First-principles data

HSE06 run on HfO₂ (orthorhombic, (100) orientation) on SiO₂ (amorphous), Hf atom (bonded to 8 O at 2.07 to 2.44 Å; 1.1 Å into the orthorhombic HfO2 from the interface) in a stack (remark: one small model of the interface) finished: ground-state IAO charge of Hf = 1.64 e
HSE06 run on a-HfO₂/a-In₃GaZn₂O₈ stack, Hf atom (bonded to 5 O at 1.92 to 2.14 Å; 4.0 Å into the amorphous HfO2 from the interface) in a stack (remark: one small model of the interface) finished: ground-state IAO charge of Hf = 1.54 e